{"compound": "Rb4Ce3TbS8", "space_group": "R-3m", "method": "r2SCAN+rVV10", "electron effective mass m* [m_e]": 1.10}